1. Si + Mn system (two neutral atoms in free space), collision treated classically, repulsive wall only, lowest state found, as a function of relative translational energy: scalar-relativistic PBE0 (remark: not checked against measurements) σ_m at 100 eV 2.98 Å², σ_m at 300 eV 1.77 Å², σ_m at 1000 eV 0.833 Å², σ_m at 3000 eV 0.377 Å²